When SiH3(ads) on (Co,Si)-terminated CoSi(100) with preadsorbed Co (20.5 nm⁻²) (1.17 nm² surface supercell) is calculated with RPBE//rev-vdW-DF2 (remark: the same calculation in rev-vdW-DF2 missed its lab check on clean surfaces; an adsorbed state may be short-lived), the formation energy (against SiH4(g) and H2(g)) is -1.47 eV and the change in adsorption energy from the clean surface (positive if weaker) is -0.81 eV. We ran RPBE//rev-vdW-DF2 on cyclo[CH2CH2CH2CH2CH] adsorbed on Ni/Si-terminated NiSi(010) (axes b < a < c) (remark: the same calculation in rev-vdW-DF2 missed its lab check) and found that its formation energy (against CH4(g) and H2(g)) is 4.47 eV. When RuH2(PF3)2 adsorbed on the Al-terminated RuAl(100) surface precovered with 7.4 Al atoms/nm² (1.07 nm² surface supercell) is calculated with rev-vdW-DF2 (remark: this method missed its lab check on clean surfaces), the formation energy (against Ru(s), HF(g), PH3(g) and H2(g)) is -6.36 eV. When the Cl dopant at the O site of amorphous In-Ga-O with cation ratio In:Ga = 1:5 (O position with first-shell Ga at 1.85, 1.86 Å and In at 2.18 Å in the undefected host, EF at the CB minimum, (1/2)Cl2 and (1/2)O2 as energy references) is calculated with r²SCAN (remark: a learned potential made the glass; not checked against measurements; one site in one model; includes a lasting rearrangement of the glass), the formation energy (charge -1) is 3.61 eV. When CH3N(C)CH2_ads on nickel (111) is calculated with rev-vdW-DF2 (remark: this method missed its lab check), the formation energy (against CH4(g), NH3(g) and H2(g)) is 3.34 eV. When interstitial fluorine in low-density amorphous InGaZnO4 (5.53 g/cm³) (site where it relaxes to a fluoride ion in the -1 charge state, F coordinated to Ga (2.04 Å) and In (2.31 Å), Fermi level at the CBM, relative to ½F2) is calculated with HISS (remark: a learned potential made the glass; not checked against measurements; one site in one model), the formation energy (charge -1) is -3.64 eV. We ran r²SCAN+rVV10//rev-vdW-DF2 on surface-bound CH3CH(CH3)NCHCH on silicon-terminated NiSi2(111) (remark: the same calculation in rev-vdW-DF2 missed its lab check) and found that its formation energy (against CH4(g), NH3(g) and H2(g)) is 4.25 eV. When H adatom on the Ir(211) surface with an initial F areal density of 14.6 nm⁻² (1.09 nm² surface supercell) is calculated with rev-vdW-DF2 (remark: this method missed its lab check on clean surfaces; the layer has a lower arrangement that the search missed), the formation energy (against H2(g)) is -0.23 eV and the change in adsorption energy from the clean surface (positive if weaker) is 0.54 eV. When PF2O adsorbed on Rh(211) is calculated with rev-vdW-DF2 (remark: this method missed its lab check), the formation energy (against H2O(g), PH3(g), HF(g) and H2(g)) is -3.18 eV. We ran optB88-vdW//rev-vdW-DF2 on NH on Al/Co-terminated CoAl(110) (remark: the same calculation in rev-vdW-DF2 missed its lab check) and found that its formation energy (against NH3(g) and H2(g)) is -0.55 eV. When surface-bound CH3CH2CHC on silicon-terminated CoSi2(111) is calculated with r²SCAN+rVV10//rev-vdW-DF2 (remark: the same calculation in rev-vdW-DF2 missed its lab check), the formation energy (against CH4(g) and H2(g)) is 4.13 eV. We ran rev-vdW-DF2 on NH2 on Ru(0001) precovered with 1.3 ethylbenzene molecules per nm² (1.59 nm² cell, PhEt: ethylbenzene) (remark: this method missed its lab check on clean surfaces) and found that its formation energy (against NH3(g) and H2(g)) is -0.57 eV. We ran DD-PBE0 on the N_O defect in a-In-Ga-Zn-O with a cation ratio of In:Ga:Zn = 1:1:2 (EF at CBM, vs. ½N2 and ½O2, original O-site coordination: 1 Ga (1.88 Å) + 3 Zn (2.02, 2.07, 2.08 Å)) (remark: a learned potential made the glass; not checked against measurements, and a related check on crystals missed; one site in one model; may include the glass's own relaxation; includes a lasting rearrangement of the glass) and found that its formation energy (charge -1) is 2.68 eV. We ran r²SCAN+rVV10//rev-vdW-DF2 on CH3N(CH)CHCN(CH2)CH3_ads on cobalt (0001) (remark: the same calculation in rev-vdW-DF2 missed its lab check; its magnetic state may differ from rev-vdW-DF2's) and found that its formation energy (against CH4(g), NH3(g) and H2(g)) is 7.43 eV. We ran optB88-vdW//rev-vdW-DF2 on CH3N adsorbed on Si-terminated TiSi(210) (axes b < c < a) (remark: the same calculation in rev-vdW-DF2 missed its lab check) and found that its formation energy (against CH4(g), NH3(g) and H2(g)) is -0.21 eV. We ran RPBE//rev-vdW-DF2 on chain-C6 adsorbed on Ni-terminated δ-Ni2Si(100) (axes b < a < c) (chain-C6: a chain of bare carbon atoms) (remark: the same calculation in rev-vdW-DF2 missed its lab check) and found that its formation energy (against CH4(g) and H2(g)) is 12.79 eV. When surface-bound Nb(CH3O)3 on silicon-terminated NbSi2(10-12) is calculated with r²SCAN+rVV10//rev-vdW-DF2 (remark: the same calculation in rev-vdW-DF2 missed its lab check), the formation energy (against Nb(s), CH4(g), H2O(g) and H2(g)) is -0.32 eV. When adsorbed Mo(CO)2 on the Mo–Si-terminated t-MoSi2(110) surface (t = tetragonal) is calculated with RPBE//rev-vdW-DF2 (remark: the same calculation in rev-vdW-DF2 missed its lab check), the formation energy (against Mo(s), CH4(g), H2O(g) and H2(g)) is 3.76 eV. When the N_O defect in a-In-Ga-Zn-O with a cation ratio of In:Ga:Zn = 3:1:2 (site average, EF at the conduction-band edge, referenced to ½N2 and ½O2) is calculated with HSE06 (remark: a learned potential made the glass; not checked against measurements, and a related check on crystals missed; a single hole may be bound too weakly), the formation energy (charge 0) is 4.69 eV. We ran HSE06 on the N dopant at the O site of amorphous In-Zn-O with cation ratio In:Zn = 1:2 (at an O site with original Zn–O bonds of 1.96 and 2.03 Å and In–O bonds of 2.06 and 2.46 Å, EF at the CBM, referenced to ½N2 and ½O2) (remark: a learned potential made the glass; not checked against measurements, and a related check on crystals missed; one site in one model) and found that its formation energy (charge +1) is 5.00 eV and its formation energy (charge -1) is 3.90 eV. We ran rev-vdW-DF2 on CH3CNCH3 adsorbed on Ru/Si-terminated CsCl-type RuSi(110) (remark: this method missed its lab check) and found that its formation energy (against CH4(g), NH3(g) and H2(g)) is 2.51 eV. We ran r²SCAN+rVV10//rev-vdW-DF2 on SiI2OCH(CH3)2 adsorbed on Si-terminated C49-TiSi2(021) (axes a < c < b) (remark: the same calculation in rev-vdW-DF2 missed its lab check) and found that its formation energy (against CH4(g), H2O(g), SiH4(g), HI(g) and H2(g)) is -1.30 eV. When an O-vacancy defect near the Hf0.5Zr0.5O2(100) (orthorhombic)/SiO2 (amorphous) interface (0.3 Å into the orthorhombic Hf0.5Zr0.5O2 from interface 2, at a site bonded to 1 Hf + 1 Si + 1 Zr, Fermi level at the VBM of orthorhombic Hf0.5Zr0.5O2, against O2 molecules) is calculated with HSE06 (remark: one site in one model; the defect moves or rebonds away from this site; not checked against measurements), the formation energy (charge +2) is -2.08 eV and the formation energy (charge +1) is 2.36 eV. When the N dopant at the O site of amorphous In-Ga-O with cation ratio In:Ga = 1:2 (n-type limit (EF at the CBM), ½N2 and ½O2 reservoirs, O site with pre-defect bonds Ga–O 1.90, 1.90, 1.97 Å and In–O 2.54 Å) is calculated with DD-PBE0 (remark: a learned potential made the glass; not checked against measurements, and a related check on crystals missed; a single hole may be bound too weakly; one site in one model), the formation energy (charge 0) is 4.83 eV.